1. Zn6Te2Se4O8 in P2_1, #4: r2SCAN+rVV10 theoretical band-gap energy 1.16 eV
2. Ba5Zr2P3 in I4/mmm: r2SCAN meta-GGA theoretical band-gap energy 0.00 eV
3. Zn3Be3P4 in P-43m, #215: HSE06 hybrid DFT theoretical band-gap energy 0.42 eV
4. SiB2O5 in Pbam: HSE06 hybrid DFT theoretical band-gap energy 8.38 eV
5. Be6SiC4 in P-4m2, #115: HSE06 hybrid DFT theoretical band-gap energy 1.69 eV
6. TiSi7C8 in P3m1, #156: HSE06 hybrid DFT theoretical band-gap energy 2.97 eV
7. Ba3ScInN4 in Pnna: r2SCAN+rVV10 theoretical band-gap energy 1.64 eV
8. HfTiWAu in P4/nmm: r2SCAN meta-GGA theoretical band-gap energy 0.00 eV
9. SnZr2O5 in P4/mmm, #123: r2SCAN+rVV10 theoretical band-gap energy 1.84 eV
10. AgMoSi2 in Pmmn, #59: r2SCAN meta-GGA theoretical band-gap energy 0.00 eV
11. Ti3C2 in P-3m1, #164: r2SCAN meta-GGA theoretical band-gap energy 0.00 eV
12. Al4NiLa6SiO18 in I4/mmm, #139: HSE06 hybrid DFT theoretical band-gap energy 4.45 eV
13. Li5Nb2O8 in P1: HSE06 hybrid DFT theoretical band-gap energy 2.42 eV
14. chalcopyrite InLiS2: HSE06 hybrid DFT theoretical band-gap energy 3.31 eV; vs observed: InLiS2 (orthorhombic, Pna21): band gap 3.57 eV
15. GaSiO5B in P2_1/c, #14: r2SCAN meta-GGA theoretical band-gap energy 5.25 eV
16. MnHfP in Pnma, #62: revTPSS theoretical band-gap energy 0.00 eV